DFT results

Within SevenNet-0 (machine-learned potential), a neutral Si vacancy (site 1 of 4) in Pt3PdSi4 (Pm) (32-atom cell, from the pure elements) is found to have a formation energy of 0.6 eV.